DFT results

hybrid DFT (HSE06) run on monoclinic Y3ScAl2N6 (C2/m) finished: elastic Debye temperature θD = 655.5 K
DFT (r2SCAN) run on monoclinic NiIr2Si2 (C2/m) finished: elastic Debye temperature θD = 279.5 K